Calculated properties

* hydroxylated m-ZrO2(-111) with 4.5 bridging OH/nm², reaction [C4H10O3P]H* + MoO2Cl2 → [C4H10O3P]MoO2Cl* + HCl at a full inhibitor layer of butylphosphonic acid (bound by BuPO3H2 + OH* → PC4H10O3* + H2O; 4.5 per nm²), in-plane cell area 1.33 nm², pressure of the gas 10 Pa: transition-state theory on r2SCAN+rVV10 (remark: not checked against measurements; a chelated product may be lower; the reference layer relaxed to a lower form; the separated products may be too high; with estimated vibrations) Arrhenius-form activation energy for release of the gaseous product from the surface at 400 °C 0.52 eV, log10 of the attempt frequency for desorption of the volatile product in s⁻¹ at 400 °C 15.0, decadic logarithm of the rate constant for release of the gaseous product from the surface in s⁻¹ at 400 °C 11.1
* dried amorphous SiO2 surface exposing strained Si sites (free OH density 1.4 nm⁻²), reaction Mo(CO)6 → Mo(CO)5* + CO, in-plane cell area 1.45 nm², pressure of the gas 10 Pa: transition-state theory on r2SCAN+rVV10 (remark: not checked against measurements; one patch of a glass that a learned potential made; the slab has a lower form) Arrhenius-form activation energy for release of the gaseous product from the surface at 250 °C 0.25 eV, log10 of the attempt frequency for desorption of the volatile product in s⁻¹ at 250 °C 15.0, decadic logarithm of the rate constant for release of the gaseous product from the surface in s⁻¹ at 250 °C 12.6
* a-Al2O3 with an OH site density of 7.2 sites/nm², reaction O-H* + SiH3Cl → O-SiH3* + HCl, in-plane cell area 1.11 nm², pressure of the gas 10 Pa: transition-state theory on rev-vdW-DF2//r2SCAN+rVV10 (remark: not checked against measurements; one patch of a glass that a learned potential made; other bonds change too; the slab has a lower form) Arrhenius-form activation energy for release of the gaseous product from the surface at 250 °C 0.15 eV, decadic logarithm of the rate constant for release of the gaseous product from the surface in s⁻¹ at 250 °C 12.6
* a-HfO2 with an OH site density of 6.7 sites/nm², reaction O-H* + SiMe3(NMe2) → O-SiMe3* + HNMe2 (SiMe3(NMe2) = (dimethylamino)trimethylsilane), in-plane cell area 1.19 nm², pressure of the gas 10 Pa: transition-state theory on rev-vdW-DF2//r2SCAN+rVV10 (remark: not checked against measurements; one patch of a glass that a learned potential made; other bonds change too) Arrhenius-form activation energy for release of the gaseous product from the surface at 250 °C 0.46 eV, decadic logarithm of the rate constant for release of the gaseous product from the surface in s⁻¹ at 250 °C 12.3
* amorphous Si3N4 with 4.3 NH2 and 4.3 NH per nm², reaction N-H* + PCl3 → N-PCl2* + HCl, 1.16 nm² cell, gas at 10 Pa: transition-state theory on HSE06-D3(BJ)//r2SCAN+rVV10 (remark: not checked against measurements; its edge-sharing tetrahedra may be unusually reactive; one patch of a glass that a learned potential made; the adsorbed by-product has given its proton to another atom; the slab has a lower form) Arrhenius-form activation energy for release of the gaseous product from the surface at 250 °C 1.22 eV, decadic logarithm of the rate constant for release of the gaseous product from the surface in s⁻¹ at 250 °C 4.5
* TiN(111), with a full layer of O in the places of the next N, and H on one O in three, reaction O-H* + MoO2Cl2 → O-MoO2Cl* + HCl, 0.93 nm² cell, gas at 10 Pa: transition-state theory on optB88-vdW//r2SCAN+rVV10 (remark: not checked against measurements) Arrhenius-form activation energy for release of the gaseous product from the surface at 250 °C 0.44 eV, decadic logarithm of the rate constant for release of the gaseous product from the surface in s⁻¹ at 250 °C 10.8
* W native oxide, modeled as a-WO3 with 4.1 OH/nm², reaction O-H* + Ru(EtCp)(NC4H4) → O-Ru(EtCp)* + pyrrole (Ru(EtCp)(NC4H4) = (ethylcyclopentadienyl)(pyrrolyl)ruthenium), in-plane cell area 1.46 nm², pressure of the gas 10 Pa: transition-state theory on optB88-vdW//r2SCAN+rVV10 (remark: not checked against measurements; one patch of a glass that a learned potential made) Arrhenius-form activation energy for release of the gaseous product from the surface at 250 °C 0.81 eV, decadic logarithm of the rate constant for release of the gaseous product from the surface in s⁻¹ at 250 °C 9.9
* Cu native-oxide surrogate, Cu2O(100) with 5.6 bridging OH per square nanometer, reaction O-H* + HfCp2Me2 → O-Hf(C5H5)2Me* + CH4 (HfCp2Me2 = bis(cyclopentadienyl)dimethylhafnium), in-plane cell area 1.43 nm², pressure of the gas 10 Pa: transition-state theory on optB88-vdW//r2SCAN+rVV10 (remark: not checked against measurements) Arrhenius-form activation energy for release of the gaseous product from the surface at 250 °C 0.14 eV, decadic logarithm of the rate constant for release of the gaseous product from the surface in s⁻¹ at 250 °C 12.2
* wurtzite CoO(0001) with 5.7 bridging OH per nm² (a model of cobalt's native oxide), reaction C6H6N* + H2O → aniline + OH* at a full inhibitor layer of aniline (bound by aniline + OH* → C6H6N* + H2O; 3.6 per nm²), 1.40 nm² cell, gas at 10 Pa: transition-state theory on optB88-vdW//r2SCAN+rVV10 (remark: r2SCAN+rVV10 missed its lab check on layers' densities and losses; this method nearly closes the oxide's gap) Arrhenius-form activation energy for release of the gaseous product from the surface at 250 °C 1.06 eV, decadic logarithm of the rate constant for release of the gaseous product from the surface in s⁻¹ at 250 °C 8.5, log10 of the reactive sticking probability at 250 °C -3.2
* amorphous Ta2O5 with 4.7 OH per nm², reaction O-H* + HfCp(NMe2)3 → O-Hf(C5H5)(NMe2)2* + HNMe2 (HfCp(NMe2)3 = (cyclopentadienyl)tris(dimethylamido)hafnium), 1.27 nm² cell, gas at 10 Pa: transition-state theory on r2SCAN+rVV10 (remark: not checked against measurements; an upper limit; one patch of a glass that a learned potential made; the slab has a lower form) Arrhenius-form activation energy for release of the gaseous product from the surface at 250 °C 0.83 eV, log10 of the attempt frequency for desorption of the volatile product in s⁻¹ at 250 °C 18.8, decadic logarithm of the rate constant for release of the gaseous product from the surface in s⁻¹ at 250 °C 10.7
* a-TiO2 with an OH site density of 4.1 sites/nm², reaction [C6H5N]H* + Ru(EtCp)2 → [C6H5N]Ru(EtCp)* + EtCpH (Ru(EtCp)2 = bis(ethylcyclopentadienyl)ruthenium) at a full inhibitor layer of aniline (bound by aniline + OH* → C6H6N* + H2O; 2.7 per nm²), in-plane cell area 1.46 nm², pressure of the gas 10 Pa: transition-state theory on optB88-vdW//r2SCAN+rVV10 (remark: not checked against measurements; one patch of a glass that a learned potential made; the separated products may be too high; with estimated vibrations) Arrhenius-form activation energy for release of the gaseous product from the surface at 250 °C 0.85 eV, decadic logarithm of the rate constant for release of the gaseous product from the surface in s⁻¹ at 250 °C 10.1